First-principles data

When FeCoNiAl (F-43m) is calculated with r2SCAN, the formation energy is -0.38 eV per atom. We ran r2SCAN+rVV10 on Ba2ZnBiSb (Cmc21) and found that its formation energy is -0.95 eV per atom. We ran r2SCAN+rVV10 on Zr2AsSe2 (R-3m) and found that its formation energy is -1.46 eV per atom. When MgMnRh2 (P4/mmm) is calculated with r2SCAN, the formation energy is -0.47 eV per atom. We ran r2SCAN on Ba3MgNp2O9 (P-3m1) and found that its formation energy is -3.26 eV per atom. We ran r2SCAN on La12InGe5 (Immm) and found that its formation energy is -0.65 eV per atom. When Ca6Ag2Ga (Fmmm) is calculated with r2SCAN, the formation energy is -0.26 eV per atom. We ran r2SCAN on Y3Mg4S8 (C2/m) and found that its formation energy is -1.94 eV per atom. When C21H14N4 (P-1) is calculated with r2SCAN+rVV10, the formation energy is 0.19 eV per atom. When BaCuBe2F8 (C2/m) is calculated with r2SCAN, the formation energy is -3.26 eV per atom. When veszelyite (Cu2Zn(PO4)(OH)3·2H2O) is calculated with r2SCAN+U, the formation energy is -1.38 eV per atom. When Pd2Pt4In2B (I4/mmm) is calculated with r2SCAN, the formation energy is -0.52 eV per atom. We ran r2SCAN+rVV10 on CaSnSb (P4/nmm) and found that its formation energy is -0.68 eV per atom. When TiPdZn (Ama2) is calculated with r2SCAN, the formation energy is -0.50 eV per atom. We ran r2SCAN on Rh7Si (Fm-3m) and found that its formation energy is -0.21 eV per atom. We ran r2SCAN on SiO2 (Ima2) and found that its formation energy is -3.00 eV per atom. Experimentally, SiO2 (alpha, P3121) has a formation enthalpy of -910.94 kJ/mol (298 K). When CaBi2GaO6 (R3) is calculated with r2SCAN, the formation energy is -1.76 eV per atom. We ran r2SCAN on KTlSn (C2/m) and found that its formation energy is -0.25 eV per atom. When Th2BeSiC (P21/m) is calculated with r2SCAN, the formation energy is -0.59 eV per atom. We ran r2SCAN on Ca7Al10 (R-3m) and found that its formation energy is -0.32 eV per atom. We ran r2SCAN on ScMn2Pt9 (P4/mmm) and found that its formation energy is -0.71 eV per atom. We ran r2SCAN on MgAg3 (P63/mmc) and found that its formation energy is -0.13 eV per atom. We ran r2SCAN on BaLaF6 (P-1) and found that its formation energy is -3.77 eV per atom. We ran r2SCAN on MoPdPt (Imm2) and found that its formation energy is -0.26 eV per atom.